When the neutral Pt vacancy (V_Pt) in Fe2Pt (Pnma, orthorhombic) (periodic cell with 24 atoms) is calculated with HSE06 hybrid DFT, the density of states within about 0.4 eV of the Fermi level is 0.355 states/eV per atom, the spin polarisation near the Fermi level is -33.44 %, the net spin moment of the cell is 53.35 μB and the largest spin moment on one atom is 3.430 μB.
When the (010) face of scandium(III) telluride (Immm, orthorhombic) (film 14.4 angstroms in thickness) is calculated with HISS, the electron affinity is 4.2 eV.